First-principles data

Crystal, Space group, Case, Functional, Remark, Result, expt.
Fe2Co, -, "(010) slab, about 8 Å thick ({110} on the underlying cubic axes), with Mn for the outermost Fe", PBEsol, -, vacuum work function 4.92 eV, -
W3Ge2Si4, I4/mmm, -, r2SCAN+rVV10, -, DOS within ~0.4 eV of EF 0.136 states/eV per atom, -
zinc-blende CdTe, F-43m, -, PBEsol, -, density ρ 5.825 g/cm³; average distance from each atom to its closest neighbor 2.811 angstrom; mean separation ⟨d⟩ between cadmium and its 4 closest neighbors 2.811 angstrom, density 5.86 g/cm³ (cubic)
CoWP, No. 62, "(010) surface, 3.8 Å film", PBE, -, DOS within ~0.2 eV of EF 1.048 states/eV per atom, -
Sn2GeSe6, No. 12, -, PBE+D3, doubtful: it includes the strain energy of another functional's geometry, ΔEf -0.34 eV atom⁻¹, -
3R-CuInO2, -, under -2% of biaxial strain in the (0001) plane, PBE, -, unit-cell edge length a 3.281 angstrom; cell length c 17.77 angstrom, "unstrained CuInO2 (delafossite, R-3m): a = 3.292, c = 17.388 Å"
InGa2Al2PAs4, No. 8, -, GFN1-xTB (tight binding), -, isotropic shear modulus μ (Hill approximation) 27.20 GPa; E_Hill 71.16 GPa; highest Gamma-point phonon wavenumber of the calculated cell 415.6 cm-1, -
rock-salt ThN, Fm-3m, "(001) surface, 5.1 Å film", PBEsol, -, vacuum work function 3.28 eV, ThN (Fm-3m): work function 3.1 eV
Pt5Cu3Al2, No. 12, -, PBE, -, DOS within ~0.4 eV of EF 0.489 states/eV per atom, -
VS2, P42/mnm, -, PBEsol, -, volume per atom 16.7 Å³/atom, -
Mg5ZnO6, No. 8, -, revPBE, -, calculated largest spacing between adjacent energy levels near the Fermi level 2.883 eV; calculated E_gap (HOMO-LUMO) 2.883 eV, -
SiSSe, No. 156, -, HSE03, -, calculated smallest direct gap 2.049 eV, -
SnSiO4, No. 113, "(100) surface, 11.3 Å film", PBE+D3, doubtful: it includes the strain energy of another functional's geometry, E_surf 1.07 J/m^2, -
TaAs2, No. 12, "(110) surface, 12.5 Å film", PBEsol, -, E_surf 1.57 J/m^2, -
GeSc2Se2Te2, No. 44, "(100) surface, 5.6 Å film", LDA, -, electron affinity (EA) 4.36 eV, -
NaAgTiWO6, No. 146, -, MS2, -, ΔEf -2.07 eV atom⁻¹, -